Computed values

| formula | space group | functional | result |
|---|---|---|---|
| Ba4CaAl5Sn | P-6m2 | DFT (r2SCAN) | unscreened plasma energy of free electrons 2.21 eV; least unscreened plasma energy over polarisations 1.75 eV; lowest plasmon 10.29 eV; sunlight absorbed by an opaque piece 47 %; daylight through a 10 nm film 26 %; width of hyperbolic range 0.00 eV |
| Zn₂Au | I4/mmm | DFT (r2SCAN) | unscreened plasma energy of free electrons 8.67 eV; least unscreened plasma energy over polarisations 8.45 eV; lowest plasmon 11.81 eV; plasmonic quality −ε1/ε2 at 633 nm 2.1; sunlight absorbed by an opaque piece 21 %; daylight through a 10 nm film 34 % |
| Sn₂Au₃Pd₂ | C2/m | DFT (r2SCAN) | unscreened plasma energy of free electrons 5.38 eV; least unscreened plasma energy over polarisations 5.13 eV; lowest plasmon 12.38 eV; plasmonic quality −ε1/ε2 at 633 nm 0.80; sunlight absorbed by an opaque piece 31 %; daylight through a 10 nm film 29 % |
| Fe₂TaB₂ | I4/mmm | DFT (r2SCAN) | unscreened plasma energy of free electrons 5.13 eV; least unscreened plasma energy over polarisations 4.64 eV; lowest plasmon 22.43 eV; sunlight absorbed by an opaque piece 40 %; daylight through a 10 nm film 22 %; width of hyperbolic range 0.00 eV |
| Zn₆BaGe₂ | P4/mmm | DFT (r2SCAN) | unscreened plasma energy of free electrons 4.96 eV; lowest plasmon 12.37 eV; sunlight absorbed by an opaque piece 38 %; daylight through a 10 nm film 14 %; width of hyperbolic range 0.00 eV; mean interband ε2 from 800 to 2500 nm 34 |
| Mn2FeGa | Fm-3m | DFT (r2SCAN) | unscreened plasma energy of free electrons 2.92 eV; lowest plasmon 15.19 eV; plasmonic quality −ε1/ε2 at 633 nm 0.04; sunlight absorbed by an opaque piece 44 %; daylight through a 10 nm film 27 %; mean interband ε2 from 800 to 2500 nm 40 |
| SnY₄S₂ | Cmcm | r2SCAN+rVV10 | unscreened plasma energy of free electrons 2.35 eV; least unscreened plasma energy over polarisations 1.83 eV; lowest plasmon 15.08 eV; sunlight absorbed by an opaque piece 54 %; daylight through a 10 nm film 39 %; width of hyperbolic range 0.00 eV |
| Pd₃MgBa₂Sb₄ | P4̄m2 | r2SCAN+rVV10 | unscreened plasma energy of free electrons 3.55 eV; least unscreened plasma energy over polarisations 2.22 eV; lowest plasmon 11.93 eV; sunlight absorbed by an opaque piece 50 %; daylight through a 10 nm film 52 %; width of hyperbolic range 0.00 eV |
| Ag₃Pd₂Ba | P6/mmm | DFT (r2SCAN) | unscreened plasma energy of free electrons 4.89 eV; least unscreened plasma energy over polarisations 4.68 eV; lowest plasmon 6.19 eV; plasmonic quality −ε1/ε2 at 633 nm 0.46; sunlight absorbed by an opaque piece 43 %; daylight through a 10 nm film 43 % |
| Sc₆Ge₂AsSe₃ | C2/m | DFT (r2SCAN) | unscreened plasma energy of free electrons 3.25 eV; least unscreened plasma energy over polarisations 3.10 eV; lowest plasmon 17.60 eV; sunlight absorbed by an opaque piece 59 %; daylight through a 10 nm film 37 %; width of hyperbolic range 0.00 eV |
| Bi₃Nb₁₂Ta | Pmmm | DFT (r2SCAN) | unscreened plasma energy of free electrons 2.00 eV; least unscreened plasma energy over polarisations 1.83 eV; lowest plasmon 20.08 eV; sunlight absorbed by an opaque piece 38 %; daylight through a 10 nm film 16 %; width of hyperbolic range 0.00 eV |
| YAsO | Imm2 | DFT (r2SCAN) | unscreened plasma energy of free electrons 3.62 eV; least unscreened plasma energy over polarisations 1.05 eV; lowest plasmon 1.07 eV; width of clear window above plasmon 0.00 eV; sunlight absorbed by an opaque piece 57 %; daylight through a 10 nm film 32 % |
| Sc₆Ge₂BiSe₃ | C2/m | DFT (r2SCAN) | unscreened plasma energy of free electrons 2.98 eV; least unscreened plasma energy over polarisations 2.80 eV; lowest plasmon 17.02 eV; sunlight absorbed by an opaque piece 58 %; daylight through a 10 nm film 34 %; width of hyperbolic range 0.00 eV |
| NiTa₄Ge | P4/mcc | DFT (r2SCAN) | unscreened plasma energy of free electrons 2.52 eV; least unscreened plasma energy over polarisations 2.04 eV; lowest plasmon 19.75 eV; sunlight absorbed by an opaque piece 44 %; daylight through a 10 nm film 18 %; width of hyperbolic range 0.00 eV |
| La2CoCuC | P4/mmm | DFT (r2SCAN) | unscreened plasma energy of free electrons 2.83 eV; least unscreened plasma energy over polarisations 2.60 eV; lowest plasmon 12.58 eV; plasmonic quality −ε1/ε2 at 633 nm 0.04; sunlight absorbed by an opaque piece 46 %; daylight through a 10 nm film 29 % |
| Ga₃IrNi₂Hf₃ | P6̄2m | DFT (r2SCAN) | unscreened plasma energy of free electrons 2.98 eV; least unscreened plasma energy over polarisations 1.47 eV; lowest plasmon 17.66 eV; sunlight absorbed by an opaque piece 49 %; daylight through a 10 nm film 19 %; width of hyperbolic range 0.13 eV |